Ga5Al3As2Sb6 [Pm, monoclinic], selenium substitutional on arsenic (next to 2 Al and 2 Ga), 1/4 substitution
functional: r2SCAN
remark: doubtful
substitution energy E_sub: 0.12 eV